DFT-r2SCAN predicts that low-density amorphous InGaZnO4 (mass density 5.53 g/cm³) containing an H_i defect (q = -1, d(H–In) = 1.93 Å, 2.04 Å, d_min(H···O) = 2.60 Å) (remark: a learned potential made the glass; this method's wavenumbers just missed their lab check) has a largest harmonic wavenumber of the hydrogen vibrations of 1165 cm-1 and a Q_B(H) of -0.46 e.

DFT-r2SCAN gives hydrogen interstitial defect in a-In-Zn-O, In/Zn = 2/1 (one H–Zn bond (1.66 Å) and one H–In bond (1.96 Å), first O neighbour of H at 2.45 Å, defect in the -1 charge state) (remark: a learned potential made the glass; this method's wavenumbers just missed their lab check) a largest harmonic wavenumber of the hydrogen vibrations of 1491 cm-1 and a Q_B(H) of -0.44 e.